{"compound": "Hf₇TiC₈", "space_group": "R-3m", "method": "HSE", "DOS within ~0.4 eV of E_F [states/eV per atom]": 0.101}
{"compound": "GaAl₂N₂P", "space_group": "P3m1", "system": "magnesium on the aluminum site (site 3 of 4), substituted fraction x = 1/16", "method": "r²SCAN", "DOS within ~0.4 eV of E_F [states/eV per atom]": 0.051}
{"compound": "Hf₃V₂Se₉Te", "space_group": "P3m1", "method": "rVV10", "remark": "doubtful", "DOS within ~0.4 eV of E_F [states/eV per atom]": 0.434, "near-E_F spin polarization [%]": 64.37}
{"compound": "D88 Ti₅Si₃", "system": "copper on the silicon site, dopant: Cu, 8.33%", "method": "r²SCAN", "DOS within ~0.4 eV of E_F [states/eV per atom]": 0.677}
{"compound": "TiNb₂Mo₄Ag", "space_group": "C2/m", "method": "GGA-PBEsol", "remark": "doubtful: the average over energy may be far from the value at the Fermi level itself, and can even change the other way", "DOS within ~0.4 eV of E_F [states/eV per atom]": 1.013}
{"compound": "Zr₇C₃N₄", "space_group": "Cm", "system": "neutral carbon-site vacancy (site 2 of 3), calculated in a cell of 42 atoms", "method": "GGA-PBEsol", "DOS within ~0.4 eV of E_F [states/eV per atom]": 0.266}
{"compound": "Y₂MnIr₄Si₃", "space_group": "P-4m2", "method": "BEEF-vdW", "remark": "not the ground state", "DOS within ~0.4 eV of E_F [states/eV per atom]": 0.586, "near-E_F spin polarization [%]": -10.96, "largest local magnetic moment (spin contribution) [μB]": 3.076}
{"compound": "Ti2Ir9Ni", "space_group": "P4/mmm", "system": "neutral Ir vacancy (site 3 of 4), 48-atom cell", "method": "HSE", "DOS within ~0.4 eV of E_F [states/eV per atom]": 0.654}
{"compound": "TaWS₂Te₂", "space_group": "P-6m2", "method": "LDA", "remark": "doubtful: a reported test of magnetic order or of stability may not show what is said of it", "DOS within ~0.4 eV of E_F [states/eV per atom]": 0.636}
{"compound": "Ti₄V₂C₃N₃", "space_group": "P3m1", "system": "oxygen on the nitrogen site (site 2 of 3), dopant: O, 16.7%", "method": "r2SCAN+rVV10", "DOS within ~0.4 eV of E_F [states/eV per atom]": 0.445}
{"compound": "ScTaRuIr", "space_group": "F-43m", "system": "neutral Ru-on-Sc antisite, 32-atom cell", "method": "HSE", "DOS within ~0.4 eV of E_F [states/eV per atom]": 0.435}
{"compound": "WSi₅C₆", "space_group": "Pmm2", "method": "r2SCAN+SOC", "DOS within ~0.4 eV of E_F [states/eV per atom]": 0.179}